Calculated properties

compound  symmetry  functional  result
InZnAgSe3  Cm  r2SCANh  volume per atom 26.1 Å3/atom
Bi2ZnTiO6 (bismuth zinc titanate)  Cm  r2SCAN+rVV10  crystallographic density Dx 7.69 g/cm3; E_hull (compound itself excluded from the hull) 41 meV per atom; cohesive energy 4.89 eV/atom